| compound | symmetry | system | theory | calculated largest eigenvalue gap in the neighborhood of the Fermi level [eV] | calculated E_LUMO − E_HOMO [eV] |
|---|---|---|---|---|---|
| GeSi2N4 | P21/m | Sb substituting for Ge, 1 in 4 | B3LYP | 2.683 | 0.000 |